Relaxed structures from a DFT study of the Si-terminated fluorite CoSi2(111) / 7 atomic planes of N-terminated rock-salt TaN(111) / Si-terminated fluorite CoSi2(111) junction

They can include metastable forms and reference structures, such as a clean host or a free molecule. Learned potentials proposed many of the starting structures, and made any amorphous part.

The stack (Co72N52Si144Ta39), relaxed in r2SCAN under constraints:
307
Lattice="11.2537 0 0 -5.6269 9.746 0 0 0 46" pbc="T T F"
Si 0.144 0.583 6.5
Si 3.896 0.583 6.5
Si 7.647 0.583 6.5
Si -1.731 3.832 6.5
Si 2.02 3.832 6.5
Si 5.771 3.832 6.5
Si -3.607 7.08 6.5
Si 0.144 7.08 6.5
Si 3.896 7.08 6.5
Co 0.144 2.749 7.272
Co 3.896 2.749 7.272
Co 7.647 2.749 7.272
Co -1.731 5.998 7.272
Co 2.02 5.998 7.272
Co 5.771 5.998 7.272
Co -3.607 9.246 7.272
Co 0.144 9.246 7.272
Co 3.896 9.246 7.272
Si 2.02 1.666 8.043
Si 5.771 1.666 8.043
Si 9.522 1.666 8.043
Si 0.144 4.915 8.043
Si 3.896 4.915 8.043
Si 7.647 4.915 8.043
Si -1.731 8.163 8.043
Si 2.02 8.163 8.043
Si 5.771 8.163 8.043
Si 0.144 2.749 9.574
Si 3.896 2.749 9.574
Si 7.647 2.749 9.574
Si -1.731 5.998 9.574
Si 2.02 5.998 9.574
Si 5.771 5.998 9.574
Si -3.607 9.246 9.574
Si 0.144 9.246 9.574
Si 3.896 9.246 9.574
Co 2.02 1.666 10.345
Co 5.771 1.666 10.345
Co 9.522 1.666 10.345
Co 0.144 4.915 10.345
Co 3.896 4.915 10.345
Co 7.647 4.915 10.345
Co -1.731 8.163 10.345
Co 2.02 8.163 10.345
Co 5.771 8.163 10.345
Si 0.144 0.583 11.117
Si 3.896 0.583 11.117
Si 7.647 0.583 11.117
Si -1.731 3.832 11.117
Si 2.02 3.832 11.117
Si 5.771 3.832 11.117
Si -3.607 7.08 11.117
Si 0.144 7.08 11.117
Si 3.896 7.08 11.117
Si 2.002 1.68 12.637
Si 5.708 1.68 12.617
Si 9.555 1.704 12.616
Si 0.152 4.907 12.64
Si 3.882 4.895 12.633
Si 7.646 4.942 12.644
Si 2.027 8.103 12.615
Si 5.796 8.142 12.645
Si -1.769 8.152 12.651
Co 7.633 0.576 13.314
Co 0.152 0.592 13.443
Co 5.747 3.843 13.447
Co 0.137 7.06 13.434
Co 3.835 0.594 13.464
Co 2.019 3.829 13.458
Co -1.712 3.873 13.496
Co 3.922 7.023 13.468
Co -3.613 7.07 13.542
Si 7.635 2.727 13.95
Si 3.873 9.244 13.947
Si 0.138 9.252 13.98
Si 0.162 2.75 14.244
Si 2.004 5.985 14.227
Si 3.889 2.766 14.251
Si -1.725 6.045 14.297
Si 5.806 5.965 14.304
Si -3.643 9.23 14.279
Si 7.665 0.607 15.574
Si 0.135 0.651 15.716
Si 3.778 0.651 15.729
Si 2.039 3.834 15.739
Si 5.753 3.785 15.728
Si 3.919 6.935 15.733
Si 0.197 7.106 15.707
Si -1.598 3.937 15.765
Si -3.597 7.059 15.853
Co 7.755 2.785 16.119
Co 3.884 9.174 16.109
Co 0.112 9.347 16.152
Co 0.2 2.765 16.608
Co 3.893 2.776 16.637
Co 2.004 5.976 16.569
Co -1.629 6.209 16.731
Co -3.794 9.23 16.662
Co 5.898 5.792 16.776
Si 1.967 8.284 16.933
Si 9.477 1.556 16.969
Si 5.957 1.706 17.018
Si 5.557 8.043 17.08
Si -1.692 8.466 17.139
Si 7.901 4.747 17.201
Si 2.027 1.63 17.31
Si 0.144 4.941 17.291
Si 3.903 4.932 17.289
N 1.337 0.375 18.627
N 3.289 2.427 18.614
N 0.206 3.483 18.603
N 2.689 5.576 18.587
N -0.57 6.168 18.615
N 1.714 8.573 18.636
N 9.375 1.182 18.676
N 6.299 1.738 18.743
N 4.779 8.012 18.673
N -1.369 9.179 18.744
N 8.354 4.208 18.848
N 5.479 4.953 18.759
N -3.54 7.185 18.881
Ta 6.029 6.696 19.85
Ta 3.03 7.329 19.818
Ta 7.694 0.568 19.868
Ta 4.607 1.253 19.932
Ta 1.578 2.134 19.885
Ta -1.487 2.887 19.903
Ta 3.749 4.231 19.909
Ta 0.814 5.087 19.878
Ta -2.255 5.98 19.903
Ta 0.019 8.039 19.878
Ta -3.123 8.883 19.933
Ta 5.108 9.703 19.874
Ta 6.698 3.523 19.967
N 1.774 8.53 21.116
N 9.413 1.106 21.239
N 3.277 2.548 21.238
N 0.29 3.372 21.212
N 2.457 5.511 21.235
N -0.465 6.385 21.198
N 4.601 8 21.202
N 1.145 0.326 21.307
N 6.277 1.722 21.365
N 8.314 3.656 21.419
N 5.334 4.39 21.422
N -3.514 7.229 21.353
N -1.481 9.245 21.367
Ta -1.214 4.636 22.24
Ta 7.152 5.3 22.216
Ta 4.305 6.058 22.222
Ta -0.055 1.663 22.532
Ta 1.153 6.936 22.505
Ta 6.258 8.128 22.517
Ta 0.331 9.566 22.477
Ta 2.845 0.891 22.575
Ta 3.237 9.196 22.567
Ta 8.007 2.048 22.664
Ta 1.928 3.609 22.665
Ta -1.841 7.379 22.664
Ta 4.843 2.887 22.817
N 0.641 5.104 23.49
N 3.705 4.527 23.573
N -1.492 2.754 23.738
N -2.529 5.572 23.707
N 5.805 6.359 23.747
N 2.923 7.234 23.675
N -3.23 8.674 23.734
N 5.036 9.498 23.742
N 6.681 3.442 23.779
N 4.622 0.925 23.859
N -0.157 7.976 23.893
N 7.461 0.332 23.981
N 1.492 1.755 23.974
Ta 2.347 5.385 25.033
Ta -0.623 6.121 25.014
Ta 3.21 2.096 25.143
Ta 8.366 3.959 25.129
Ta 5.325 4.624 25.111
Ta -3.773 6.894 25.052
Ta 4.553 7.673 25.106
Ta 1.082 0.025 25.192
Ta 9.252 0.905 25.155
Ta 6.265 1.614 25.217
Ta 0.198 3.096 25.162
Ta 1.587 8.322 25.207
Ta -1.552 9.03 25.214
N 0.643 4.841 26.018
N 3.494 3.945 26.169
N -2.453 5.763 26.238
N -1.563 2.859 26.329
N 6.61 3.397 26.338
N 2.882 6.989 26.315
N -3.26 8.515 26.316
N 7.62 0.409 26.419
N 4.614 0.994 26.422
N 5.697 6.347 26.414
N -0.063 7.654 26.388
N 4.997 9.419 26.406
N 1.251 1.778 26.485
Si 0.748 0.412 27.778
Si 2.876 3.828 27.823
Si 4.576 6.911 27.75
Si -2.697 6.455 27.853
Si -1.205 3.474 27.982
Si 0.439 7.006 27.983
Si 4.517 0.44 28.092
Si 8.04 0.448 28.119
Si 6.492 3.549 28.089
Co 2.566 6.076 28.205
Co -3.086 8.79 28.284
Co 0.966 2.56 28.354
Co 4.485 9.088 28.401
Co 6.442 5.875 28.552
Co 4.468 2.621 28.846
Co -1.044 5.586 29.014
Co 0.613 9.052 29.016
Co 8.293 2.497 29.078
Si 0.933 4.694 29.108
Si 2.611 1.374 29.336
Si 10.259 1.453 29.259
Si 4.48 4.873 29.302
Si 2.622 8.058 29.269
Si -1.295 7.899 29.449
Si 6.27 8.011 29.361
Si 6.305 1.513 29.526
Si 8.163 4.713 29.498
Si 2.494 5.925 30.732
Si 0.67 2.649 30.759
Si -3.165 9.103 30.833
Si 4.354 9.139 30.805
Si 6.247 5.915 30.883
Si 4.332 2.675 31.043
Si -1.354 5.949 31.15
Si 8.029 2.699 31.216
Si 0.529 9.203 31.173
Co 0.586 4.837 31.415
Co 9.984 1.597 31.517
Co 2.445 1.535 31.615
Co 4.31 4.879 31.598
Co 2.45 8.074 31.554
Co 6.192 8.094 31.629
Co -1.336 8.096 31.723
Co 6.182 1.602 31.781
Co 8.056 4.856 31.765
Si 0.561 0.507 32.446
Si 2.421 3.758 32.415
Si 4.322 7.019 32.445
Si 4.286 0.508 32.503
Si 8.13 0.478 32.47
Si -1.239 3.74 32.459
Si 6.147 3.797 32.491
Si -3.222 7.031 32.487
Si 0.604 6.969 32.459
Si 2.446 1.583 33.981
Si 6.198 1.583 33.981
Si 9.949 1.583 33.981
Si 0.571 4.832 33.981
Si 4.322 4.832 33.981
Si 8.073 4.832 33.981
Si -1.305 8.081 33.981
Si 2.446 8.081 33.981
Si 6.198 8.081 33.981
Co 0.571 0.5 34.753
Co 4.322 0.5 34.753
Co 8.073 0.5 34.753
Co -1.305 3.749 34.753
Co 2.446 3.749 34.753
Co 6.198 3.749 34.753
Co -3.18 6.998 34.753
Co 0.571 6.998 34.753
Co 4.322 6.998 34.753
Si 0.571 2.666 35.524
Si 4.322 2.666 35.524
Si 8.073 2.666 35.524
Si -1.305 5.915 35.524
Si 2.446 5.915 35.524
Si 6.198 5.915 35.524
Si -3.18 9.163 35.524
Si 0.571 9.163 35.524
Si 4.322 9.163 35.524
Si 0.571 0.5 37.055
Si 4.322 0.5 37.055
Si 8.073 0.5 37.055
Si -1.305 3.749 37.055
Si 2.446 3.749 37.055
Si 6.198 3.749 37.055
Si -3.18 6.998 37.055
Si 0.571 6.998 37.055
Si 4.322 6.998 37.055
Co 0.571 2.666 37.826
Co 4.322 2.666 37.826
Co 8.073 2.666 37.826
Co -1.305 5.915 37.826
Co 2.446 5.915 37.826
Co 6.198 5.915 37.826
Co -3.18 9.163 37.826
Co 0.571 9.163 37.826
Co 4.322 9.163 37.826
Si 2.446 1.583 38.598
Si 6.198 1.583 38.598
Si 9.949 1.583 38.598
Si 0.571 4.832 38.598
Si 4.322 4.832 38.598
Si 8.073 4.832 38.598
Si -1.305 8.081 38.598
Si 2.446 8.081 38.598
Si 6.198 8.081 38.598

The stack (Co72N52Si144Ta39), relaxed in r2SCAN under constraints:
307
Lattice="11.2537 0 0 -5.6269 9.746 0 0 0 46" pbc="T T F"
Si -1.407 3.195 4.958
Si 2.345 3.195 4.958
Si 6.096 3.195 4.958
Si -3.282 6.443 4.958
Si 0.469 6.443 4.958
Si 4.22 6.443 4.958
Si -5.158 9.692 4.958
Si -1.407 9.692 4.958
Si 2.345 9.692 4.958
Co 0.469 2.112 5.73
Co 4.22 2.112 5.73
Co 7.971 2.112 5.73
Co -1.407 5.36 5.73
Co 2.345 5.36 5.73
Co 6.096 5.36 5.73
Co -3.282 8.609 5.73
Co 0.469 8.609 5.73
Co 4.22 8.609 5.73
Si 2.345 1.029 6.501
Si 6.096 1.029 6.501
Si 9.847 1.029 6.501
Si 0.469 4.277 6.501
Si 4.22 4.277 6.501
Si 7.971 4.277 6.501
Si -1.407 7.526 6.501
Si 2.345 7.526 6.501
Si 6.096 7.526 6.501
Si 0.469 2.112 8.032
Si 4.22 2.112 8.032
Si 7.971 2.112 8.032
Si -1.407 5.36 8.032
Si 2.345 5.36 8.032
Si 6.096 5.36 8.032
Si -3.282 8.609 8.032
Si 0.469 8.609 8.032
Si 4.22 8.609 8.032
Co 2.345 1.029 8.803
Co 6.096 1.029 8.803
Co 9.847 1.029 8.803
Co 0.469 4.277 8.803
Co 4.22 4.277 8.803
Co 7.971 4.277 8.803
Co -1.407 7.526 8.803
Co 2.345 7.526 8.803
Co 6.096 7.526 8.803
Si -1.407 3.195 9.575
Si 2.345 3.195 9.575
Si 6.096 3.195 9.575
Si -3.282 6.443 9.575
Si 0.469 6.443 9.575
Si 4.22 6.443 9.575
Si -5.158 9.692 9.575
Si -1.407 9.692 9.575
Si 2.345 9.692 9.575
Si 2.364 1.029 11.105
Si 6.091 1.01 11.109
Si 9.842 1.016 11.108
Si 0.474 4.287 11.111
Si 4.206 4.272 11.11
Si 7.963 4.263 11.098
Si -1.404 7.525 11.112
Si 2.336 7.524 11.101
Si 6.076 7.517 11.109
Co -1.401 3.182 11.861
Co 2.341 3.199 11.894
Co 6.074 3.175 11.858
Co -3.296 6.437 11.853
Co 4.186 6.435 11.886
Co 0.478 6.458 11.898
Co -5.15 9.687 11.851
Co -1.392 9.679 11.916
Co 2.34 9.672 11.885
Si 0.468 2.104 12.638
Si 7.96 2.098 12.613
Si 6.073 5.348 12.612
Si -1.405 5.362 12.598
Si -3.28 8.595 12.633
Si 4.217 8.599 12.636
Si 4.209 2.103 12.677
Si 2.328 5.36 12.699
Si 0.483 8.604 12.712
Si -1.402 3.172 14.127
Si 6.057 3.176 14.132
Si -3.308 6.445 14.125
Si -5.154 9.671 14.095
Si 2.338 3.209 14.166
Si 4.192 6.437 14.172
Si 0.487 6.473 14.194
Si -1.362 9.676 14.204
Si 2.359 9.688 14.175
Co 7.956 2.106 14.896
Co 6.046 5.341 14.892
Co -1.402 5.374 14.865
Co 4.263 8.614 14.941
Co 0.471 2.093 14.973
Co -3.283 8.572 14.951
Co 4.203 2.127 15.056
Co 2.307 5.361 15.136
Co 0.534 8.613 15.178
Si 7.958 4.295 15.342
Si 2.35 0.955 15.451
Si 9.824 1.039 15.523
Si 6.095 7.482 15.537
Si 6.11 1.075 15.603
Si 0.387 4.265 15.552
Si 4.232 4.278 15.638
Si -1.397 7.505 15.584
Si 2.491 7.533 15.782
Ta 0.572 0.18 17.521
Ta 3 2.276 17.586
Ta 2.081 5.426 17.604
Ta 0.869 8.656 17.654
Ta 8.02 3.974 17.82
N 2.429 7.396 17.789
N 3.405 4.137 18.183
N 1.136 1.903 18.283
N 7.123 0.563 18.413
N 9.371 2.726 18.388
N 0.342 4.959 18.357
N -3.702 8.75 18.424
N 4.175 1.145 18.516
N 6.261 3.473 18.48
N -2.757 5.732 18.458
N 5.422 6.5 18.517
N -0.683 7.927 18.508
N 4.563 9.485 18.476
Ta -4.061 7.052 19.301
Ta 5.897 1.781 19.369
Ta -0.878 6.104 19.374
Ta 8.923 1.08 19.542
Ta -0.156 3.091 19.503
Ta 4.174 7.708 19.454
Ta 4.924 4.779 19.626
Ta -2.012 9.19 19.687
N -0.547 1.387 20.625
N 3.418 6.029 20.556
N -2.44 7.34 20.639
N -1.381 4.51 20.737
N 7.54 2.172 20.773
N 4.617 2.985 20.792
N 6.616 5.192 20.824
N 5.798 8.145 20.796
N 2.837 8.945 20.792
N 5.317 0.047 20.88
N 2.457 0.674 20.897
N 1.433 3.647 20.895
N 0.478 6.69 20.913
Ta 1.093 1.803 21.804
Ta 9.356 2.768 21.824
Ta 3.259 4.331 21.941
Ta 5.222 6.428 21.886
Ta -2.972 5.858 21.979
Ta 2.318 7.197 21.996
Ta -0.871 7.924 22.037
Ta -3.636 8.626 22.015
Ta 4.466 9.655 21.962
Ta 7.042 0.435 22.094
Ta 4.201 1.398 22.098
Ta 6.342 3.294 22.09
Ta 0.336 4.967 22.056
N 2.704 2.449 23.142
N -1.208 6.035 23.081
N 0.977 8.395 23.137
N 0.616 0.204 23.228
N 8.915 1.033 23.199
N -0.234 3.13 23.183
N 8.032 4.042 23.25
N 5.034 4.752 23.237
N 7.004 6.901 23.223
N 4.071 7.747 23.196
N 1.887 5.552 23.296
N -1.972 9.324 23.266
N 5.703 1.732 23.412
Ta 7.525 2.069 24.39
Ta 1.593 3.73 24.39
Ta -0.122 9.605 24.42
Ta 3.593 5.8 24.47
Ta 5.769 8.13 24.459
Ta 2.44 0.635 24.724
Ta -0.676 1.549 24.711
Ta -1.608 4.664 24.658
Ta 6.529 5.157 24.668
N 1.099 1.953 25.434
N 9.306 2.802 25.417
N 3.263 4.132 25.535
N 0.17 4.88 25.513
N 5.361 6.493 25.48
N -3.751 8.688 25.524
N 7.122 0.422 25.603
N 6.291 3.448 25.568
N -2.907 5.785 25.569
N -0.7 7.886 25.61
N 4.593 9.503 25.57
N 4.061 1.092 25.692
N 2.513 7.096 26.139
Ta 4.559 2.885 26.266
Ta 0.56 6.531 26.38
Ta -2.441 7.496 26.442
Ta 2.879 9.05 26.356
Si 2.85 6.87 28.134
Si 6.523 0.456 28.384
Si 10.36 0.481 28.408
Si 0.909 3.656 28.415
Si 2.813 0.437 28.464
Si 8.433 3.661 28.47
Si -0.958 6.877 28.52
Si 6.518 6.932 28.46
Si 4.666 3.749 28.622
Co 2.819 9.102 28.827
Co 0.97 5.857 28.915
Co 2.801 2.601 29.045
Co 6.532 2.588 29.046
Co -2.857 5.861 29.031
Co -0.947 2.605 29.1
Co 4.643 5.896 29.117
Co -4.683 9.1 29.075
Co -0.961 9.07 29.06
Si 8.415 1.504 29.814
Si -0.94 4.768 29.837
Si 2.768 4.784 29.849
Si 0.974 8.014 29.787
Si 4.663 8.049 29.824
Si 0.944 1.529 29.852
Si 4.662 1.495 29.863
Si 6.55 4.787 29.854
Si -2.843 8.018 29.901
Si 0.93 5.861 31.314
Si 2.801 9.103 31.286
Si -0.949 2.606 31.378
Si 2.798 2.609 31.36
Si 6.553 2.603 31.356
Si -2.83 5.847 31.361
Si 4.668 5.866 31.385
Si -4.701 9.106 31.373
Si -0.944 9.095 31.364
Co 0.932 1.521 32.139
Co 4.676 1.516 32.131
Co 8.422 1.507 32.11
Co -0.944 4.783 32.12
Co 2.788 4.776 32.13
Co 6.551 4.767 32.135
Co -2.82 8.011 32.15
Co 0.944 8.021 32.089
Co 4.664 8.042 32.118
Si 2.806 0.434 32.893
Si 6.552 0.431 32.889
Si 10.298 0.449 32.893
Si 0.921 3.693 32.889
Si 4.67 3.686 32.898
Si 8.433 3.679 32.881
Si -0.932 6.941 32.896
Si 2.8 6.94 32.887
Si 6.541 6.938 32.888
Si 0.916 1.516 34.425
Si 4.667 1.516 34.425
Si 8.418 1.516 34.425
Si -0.96 4.765 34.425
Si 2.792 4.765 34.425
Si 6.543 4.765 34.425
Si -2.835 8.014 34.425
Si 0.916 8.014 34.425
Si 4.667 8.014 34.425
Co 2.792 0.433 35.197
Co 6.543 0.433 35.197
Co 10.294 0.433 35.197
Co 0.916 3.682 35.197
Co 4.667 3.682 35.197
Co 8.418 3.682 35.197
Co -0.96 6.931 35.197
Co 2.792 6.931 35.197
Co 6.543 6.931 35.197
Si -0.96 2.599 35.969
Si 2.792 2.599 35.969
Si 6.543 2.599 35.969
Si -2.835 5.848 35.969
Si 0.916 5.848 35.969
Si 4.667 5.848 35.969
Si -4.711 9.096 35.969
Si -0.96 9.096 35.969
Si 2.792 9.096 35.969
Si 2.792 0.433 37.499
Si 6.543 0.433 37.499
Si 10.294 0.433 37.499
Si 0.916 3.682 37.499
Si 4.667 3.682 37.499
Si 8.418 3.682 37.499
Si -0.96 6.931 37.499
Si 2.792 6.931 37.499
Si 6.543 6.931 37.499
Co -0.96 2.599 38.271
Co 2.792 2.599 38.271
Co 6.543 2.599 38.271
Co -2.835 5.848 38.271
Co 0.916 5.848 38.271
Co 4.667 5.848 38.271
Co -4.711 9.096 38.271
Co -0.96 9.096 38.271
Co 2.792 9.096 38.271
Si 0.916 1.516 39.042
Si 4.667 1.516 39.042
Si 8.418 1.516 39.042
Si -0.96 4.765 39.042
Si 2.792 4.765 39.042
Si 6.543 4.765 39.042
Si -2.835 8.014 39.042
Si 0.916 8.014 39.042
Si 4.667 8.014 39.042

The stack (Co72N52Si144Ta39), relaxed in r2SCAN under constraints:
307
Lattice="11.2537 0 0 -5.6269 9.746 0 0 0 46" pbc="T T F"
Si -1.407 3.195 4.958
Si 2.345 3.195 4.958
Si 6.096 3.195 4.958
Si -3.282 6.443 4.958
Si 0.469 6.443 4.958
Si 4.22 6.443 4.958
Si -5.158 9.692 4.958
Si -1.407 9.692 4.958
Si 2.345 9.692 4.958
Co 0.469 2.112 5.73
Co 4.22 2.112 5.73
Co 7.971 2.112 5.73
Co -1.407 5.36 5.73
Co 2.345 5.36 5.73
Co 6.096 5.36 5.73
Co -3.282 8.609 5.73
Co 0.469 8.609 5.73
Co 4.22 8.609 5.73
Si 2.345 1.029 6.501
Si 6.096 1.029 6.501
Si 9.847 1.029 6.501
Si 0.469 4.277 6.501
Si 4.22 4.277 6.501
Si 7.971 4.277 6.501
Si -1.407 7.526 6.501
Si 2.345 7.526 6.501
Si 6.096 7.526 6.501
Si 0.469 2.112 8.032
Si 4.22 2.112 8.032
Si 7.971 2.112 8.032
Si -1.407 5.36 8.032
Si 2.345 5.36 8.032
Si 6.096 5.36 8.032
Si -3.282 8.609 8.032
Si 0.469 8.609 8.032
Si 4.22 8.609 8.032
Co 2.345 1.029 8.803
Co 6.096 1.029 8.803
Co 9.847 1.029 8.803
Co 0.469 4.277 8.803
Co 4.22 4.277 8.803
Co 7.971 4.277 8.803
Co -1.407 7.526 8.803
Co 2.345 7.526 8.803
Co 6.096 7.526 8.803
Si -1.407 3.195 9.575
Si 2.345 3.195 9.575
Si 6.096 3.195 9.575
Si -3.282 6.443 9.575
Si 0.469 6.443 9.575
Si 4.22 6.443 9.575
Si -5.158 9.692 9.575
Si -1.407 9.692 9.575
Si 2.345 9.692 9.575
Si 2.353 1.015 11.102
Si 6.087 1.015 11.109
Si 9.835 1.015 11.105
Si 0.468 4.288 11.112
Si 4.202 4.27 11.109
Si 7.966 4.262 11.101
Si -1.409 7.523 11.109
Si 2.343 7.519 11.101
Si 6.083 7.525 11.111
Co -1.395 3.181 11.873
Co 2.33 3.18 11.869
Co 6.07 3.183 11.863
Co -3.294 6.436 11.861
Co 4.207 6.436 11.879
Co 0.475 6.462 11.893
Co -5.162 9.695 11.867
Co -1.4 9.679 11.911
Co 2.331 9.667 11.886
Si 7.959 2.1 12.592
Si -1.405 5.361 12.608
Si 2.337 5.352 12.648
Si 6.082 5.351 12.636
Si -3.288 8.598 12.634
Si 4.214 8.598 12.643
Si 0.467 2.103 12.668
Si 4.206 2.1 12.669
Si 0.467 8.607 12.703
Si 2.327 3.187 14.125
Si 6.05 3.184 14.139
Si -3.3 6.442 14.135
Si -5.162 9.683 14.122
Si -1.373 3.187 14.152
Si 4.225 6.433 14.17
Si 0.484 6.476 14.188
Si -1.389 9.678 14.202
Si 2.33 9.666 14.175
Co 7.949 2.102 14.851
Co 6.081 5.342 14.946
Co -1.396 5.383 14.882
Co -3.302 8.581 14.939
Co 4.181 2.117 15.019
Co 2.344 5.335 14.956
Co 4.234 8.611 14.954
Co 0.491 2.106 15.065
Co 0.487 8.624 15.183
Si 7.992 4.268 15.365
Si 2.355 0.953 15.532
Si 9.793 1.04 15.484
Si 0.444 4.319 15.54
Si 6.079 7.495 15.549
Si 6.106 1.086 15.585
Si 4.225 4.278 15.581
Si -1.428 7.513 15.597
Si 2.386 7.482 15.632
Ta 2.507 2.755 17.526
Ta 0.189 0.49 17.572
Ta 0.639 8.74 17.733
Ta 7.587 4.277 17.841
N 0.703 2.238 18.25
N 1.997 7.459 18.344
N 2.919 4.463 18.424
N 6.712 0.745 18.465
N 3.687 1.553 18.497
N 8.902 3.017 18.47
N 5.873 3.692 18.502
N -0.11 5.276 18.529
N -3.18 6.054 18.475
N -1.041 8.249 18.519
N -4.071 9.069 18.452
N 4.133 9.734 18.451
N 5.034 6.778 18.575
Ta 6.771 7.382 19.326
Ta 3.706 7.998 19.33
Ta 5.409 1.96 19.373
Ta 1.714 5.622 19.366
Ta -1.379 6.423 19.375
Ta -0.671 3.43 19.537
Ta 8.501 1.328 19.619
Ta 4.63 4.972 19.696
Ta -2.385 9.522 19.675
N -0.937 1.646 20.601
N 3.127 6.351 20.709
N -2.826 7.709 20.682
N 4.31 3.254 20.846
N 1.074 4.064 20.838
N -1.812 4.848 20.811
N 6.325 5.479 20.842
N 5.483 8.409 20.85
N 2.497 9.226 20.844
N 4.977 0.374 20.923
N 2.107 1.032 20.895
N 7.148 2.446 20.862
N 0.192 6.969 20.911
Ta 0.686 2.134 21.792
Ta 9.872 0.108 21.907
Ta 9.001 3.041 21.878
Ta 4.899 6.662 21.917
Ta 2.953 4.548 22.017
Ta -3.34 6.159 21.978
Ta -1.154 8.297 22.024
Ta 1.819 7.666 22.131
Ta -3.927 9.01 22.071
Ta 6.86 0.722 22.172
Ta 3.789 1.713 22.174
Ta 5.985 3.538 22.199
Ta -0.09 5.274 22.156
N 8.601 1.251 23.121
N -1.56 6.393 23.126
N 0.285 0.533 23.223
N 2.308 2.733 23.197
N -0.629 3.412 23.197
N 6.633 7.218 23.227
N 3.742 7.986 23.171
N 7.673 4.433 23.262
N 4.668 4.99 23.299
N 1.561 5.847 23.269
N 0.628 8.739 23.313
N -2.339 9.58 23.307
N 5.577 1.958 23.392
Ta 5.013 0.217 24.398
Ta 1.102 4.049 24.406
Ta 3.195 6.152 24.497
Ta 5.464 8.435 24.52
Ta 10.042 1.875 24.67
Ta -2.089 5.087 24.656
Ta 6.138 5.453 24.669
Ta 1.966 0.996 24.751
N 0.618 2.24 25.445
N 9.848 0.077 25.53
N 8.846 3.112 25.538
N -0.256 5.205 25.51
N 4.973 6.822 25.498
N -4.109 8.982 25.547
N 2.731 4.528 25.594
N -3.334 6.141 25.635
N 3.651 1.455 25.651
N -1.062 8.238 25.692
N 5.702 3.821 25.766
N 2.078 7.449 25.816
N 6.73 0.764 26.235
Ta 0.224 6.855 26.342
Ta 3.849 3.227 26.417
Ta 2.624 9.208 26.424
Ta 7.132 2.731 26.487
Ta -2.765 7.887 26.623
Si 6.473 0.59 28.223
Si 2.828 0.619 28.428
Si 10.356 0.637 28.433
Si 0.935 3.842 28.429
Si 2.819 7.055 28.422
Si 8.493 3.873 28.513
Si 6.509 7.081 28.528
Si -1.005 7.047 28.57
Si 4.739 3.917 28.669
Co 2.803 9.265 28.872
Co 6.589 2.715 28.983
Co 2.839 2.785 28.97
Co 0.931 6.026 28.984
Co -4.662 9.269 29.026
Co -0.915 2.767 29.135
Co -2.866 6.033 29.121
Co -0.968 9.25 29.059
Co 4.657 6.04 29.186
Si 8.444 1.657 29.849
Si 0.94 8.194 29.837
Si 0.98 1.696 29.854
Si 4.696 1.662 29.862
Si -0.933 4.935 29.886
Si 2.759 4.938 29.889
Si 6.579 4.923 29.909
Si -2.835 8.2 29.937
Si 4.68 8.223 29.859
Si 2.811 9.272 31.324
Si -0.926 2.768 31.409
Si 2.824 2.777 31.357
Si 6.583 2.761 31.38
Si -2.813 6.023 31.424
Si 0.935 6.029 31.36
Si 4.685 6.031 31.443
Si -4.686 9.279 31.371
Si -0.932 9.269 31.38
Co 0.964 1.688 32.147
Co 4.699 1.69 32.134
Co 8.447 1.671 32.14
Co 0.95 8.194 32.125
Co 4.687 8.216 32.144
Co -0.935 4.943 32.159
Co 2.797 4.938 32.163
Co 6.563 4.926 32.17
Co -2.811 8.194 32.18
Si 2.831 0.612 32.925
Si 6.567 0.604 32.922
Si 10.329 0.622 32.922
Si 4.681 3.849 32.929
Si 8.445 3.841 32.928
Si 0.935 3.85 32.922
Si -0.925 7.11 32.926
Si 2.815 7.113 32.917
Si 6.557 7.107 32.921
Si 0.938 1.684 34.455
Si 4.689 1.684 34.455
Si 8.44 1.684 34.455
Si -0.938 4.933 34.455
Si 2.814 4.933 34.455
Si 6.565 4.933 34.455
Si -2.813 8.182 34.455
Si 0.938 8.182 34.455
Si 4.689 8.182 34.455
Co 2.814 0.601 35.227
Co 6.565 0.601 35.227
Co 10.316 0.601 35.227
Co 0.938 3.85 35.227
Co 4.689 3.85 35.227
Co 8.44 3.85 35.227
Co -0.938 7.099 35.227
Co 2.814 7.099 35.227
Co 6.565 7.099 35.227
Si -0.938 2.767 35.999
Si 2.814 2.767 35.999
Si 6.565 2.767 35.999
Si -2.813 6.016 35.999
Si 0.938 6.016 35.999
Si 4.689 6.016 35.999
Si -4.689 9.264 35.999
Si -0.938 9.264 35.999
Si 2.814 9.264 35.999
Si 2.814 0.601 37.529
Si 6.565 0.601 37.529
Si 10.316 0.601 37.529
Si 0.938 3.85 37.529
Si 4.689 3.85 37.529
Si 8.44 3.85 37.529
Si -0.938 7.099 37.529
Si 2.814 7.099 37.529
Si 6.565 7.099 37.529
Co -0.938 2.767 38.301
Co 2.814 2.767 38.301
Co 6.565 2.767 38.301
Co -2.813 6.016 38.301
Co 0.938 6.016 38.301
Co 4.689 6.016 38.301
Co -4.689 9.264 38.301
Co -0.938 9.264 38.301
Co 2.814 9.264 38.301
Si 0.938 1.684 39.072
Si 4.689 1.684 39.072
Si 8.44 1.684 39.072
Si -0.938 4.933 39.072
Si 2.814 4.933 39.072
Si 6.565 4.933 39.072
Si -2.813 8.182 39.072
Si 0.938 8.182 39.072
Si 4.689 8.182 39.072
